DFT results

Bi2OS2 [P4/nmm] (-2.25% biaxial strain in the (001) plane) was studied in rev-vdW-DF2, where its V/N equals 21 A^3/atom.

Sc3O [P6322] was studied in HSE06, where its calculated energy gap equals 0.0 eV.

cobalt monoboride (CoB) [P6$_3$/mmc] was studied in MACE-MPA-0 (machine-learned potential) (remark: without LO-TO splitting), where its ω$_{max}$(Γ) equals 736 1/cm.

Ag$_2$HfSeO$_6$ [R3] was studied in r2SCAN, where its V/N equals 13 A^3/atom.

Within PET-OMat-S (machine-learned potential), MoCo$_4$Ni$_3$ [I4/mmm] (under an applied pressure of 6 GPa) is found to have a V/N of 11 A^3/atom.

SbAlO3 [R3m] was studied in SevenNet-0+D3(BJ) (machine-learned potential), where its V/N equals 11 A^3/atom.

Within PBEsol, AlGa$_4$NP$_4$ [P1] (-2.4% isotropic strain within the (001) plane) is found to have a V/N of 17 A^3/atom.

CoIn$_2$ [Fddd] (under an applied pressure of 5 GPa) was studied in vdW-DF-cx, where its DOS within ~0.4 eV of E$_F$ equals 0.897 states/eV per atom.